Computed values

compound	space group	case	functional	total magnetic moment per atom [μB/atom]
FeGa2S4	-	sheet, +0.75% biaxial strain in its plane	PBE	0.55
Ti3Mn	Pm-3m	-	LDA	0.35
Co5O8	F-43m	-	LDA	0.38
Na2CaV2O7	I4/mmm	-	r²SCAN	0.00